Calculated properties

We ran DFT (LDA) on InSbAl2As4 (space group Pm) and found that its atomic volume is 25.5 Å^3/atom.

When Ti2CuZnSi4 (space group P-4m2) is calculated with PET-OMAD-S (machine-learned potential), the atomic volume is 13.6 Å^3/atom.